Simulation summary

Task: estimate the rSCAN result for D019 NbCo3.
Answer: theoretical band gap 0.0 eV

Q: What does DFT (PBE) give for Ti2IrPtSi4 [Pm]?
A: The lattice constant a is 4.677 Å, the lattice constant b is 3.850 Å, the lattice constant c is 6.505 Å and the β of the conventional cell is 91.16 °.